First-principles data

CaB$_{3}$O$_{3}$(OH)$_{5}$·H$_{2}$O (P-1); r2SCAN+rVV10; electric field gradient V$_{zz}$ at Ca: -1.02 ×10²¹ V/m²; quadrupole asymmetry parameter for calcium: 0.49; Ca NQCC (absolute value): 1.01 MHz; highest NQR transition frequency for Ca: 0.211 MHz
Ca-Pt-Au compound Ca$_{2}$PtAu (Fm-3m); DFT-r2SCAN; Re ε$_{r}$ at 633 nm wavelength: -11; dielectric loss factor ε″ at 633 nm wavelength: 20
Ba$_{2}$Ga$_{3}$Ge$_{5}$ (barium gallium germanide) (P-4m2); DFT-r2SCAN; ε$_{2}$^inter(3 eV): 18; ε$_{2}$^inter(5 eV): 6.4
RbTiF₄ (Cmcm); r2SCAN+U; hull distance: 0.0 meV atom⁻¹; ρ: 3.40 g cm⁻³
Y$_{7}$Pd$_{2}$S$_{2}$ (yttrium palladium sulfide) (Imm2); DFT-r2SCAN; calculated band gap E$_{g}$: 0.00 eV
BaGdCuTeSe$_{2}$ (Cmcm); DFT-HSE06; calculated band gap E$_{g}$: 1.48 eV
CrTa$_{4}$Te$_{4}$ (chromium tantalum telluride) (Pbam); r2SCAN+rVV10; average Cr Bader charge: -0.54 e; average Ta Bader charge: 0.89 e; average Te Bader charge: -0.76 e
HoPt$_{2}$Si (holmium platinum silicide) (Pnma); DFT-r2SCAN; elastic tensor component C$_{11}$: 247 GPa; elastic tensor component C$_{12}$: 133 GPa; elastic tensor component C$_{13}$: 112 GPa; elastic tensor component C$_{22}$: 346 GPa; elastic tensor component C$_{23}$: 113 GPa; elastic tensor component C$_{33}$: 200 GPa
SmCo2P2 (I4/mmm); DFT-r2SCAN; unscreened intraband plasma energy: 3.53 eV; lowest bare plasma energy over all polarisations: 3.23 eV; first (lowest) plasmon energy: 18.73 eV; solar absorptance of an opaque sample: 49 %; visible light transmittance of a 10 nm film: 27 %; hyperbolic spectral bandwidth Δ(ħω): 0.00 eV
Ac2IF5 (Immm); DFT-r2SCAN; mean Ac Bader volume: 21.6 Å³; mean I Bader volume: 47.7 Å³; mean F Bader volume: 15.4 Å³
Sc4CoZn3 (P4/mmm); DFT-r2SCAN; modulus of elasticity in shear: 53.1 GPa; tensile modulus: 132 GPa; Poisson coefficient: 0.24; ρ: 5.08 g cm⁻³; bulk modulus under hydrostatic loading: 85.7 GPa; universal elastic anisotropy (A$_{U}$): 0.73
Ti-Fe-Ir compound Ti$_{6}$Fe$_{5}$Ir (Immm); DFT-r2SCAN; electronic density of states at the Fermi level N(E$_{F}$): 0.45 per eV per atom
La-Mg-In compound LaMg$_{4}$In$_{15}$ (P4/mmm); DFT-r2SCAN (remark: metallic, and in good metals electrons carry most of the heat); Pugh ratio (K/G): 4.17; longitudinal wave velocity: 3.08 km s⁻¹; transverse sound velocity: 1.31 km s⁻¹; average speed of sound: 1.48 km s⁻¹; Θ$_{D}$: 151 K; lower limit of lattice thermal conductivity: 0.37 W m⁻¹ K⁻¹
Fe$_{3}$GaC (iron gallium carbide) (R-3m); DFT-r2SCAN; modulus of elasticity in shear: 78.9 GPa; tensile modulus: 203 GPa; Poisson coefficient: 0.29; ρ: 7.34 g cm⁻³; bulk modulus under hydrostatic loading: 156 GPa; universal elastic anisotropy (A$_{U}$): 0.70
C$_{12}$H$_{14}$N$_{2}$O$_{8}$S$_{2}$ (P2$_{1}$/c); r2SCAN+rVV10; mean C Bader volume: 10.2 Å³; mean H Bader volume: 5.4 Å³; mean O Bader volume: 16.4 Å³; mean N Bader volume: 11.2 Å³; mean S Bader volume: 3.9 Å³
KCuHfSeS$_{2}$ (Cmcm); DFT-r2SCAN; mean atomic volume: 22.7 Å3/atom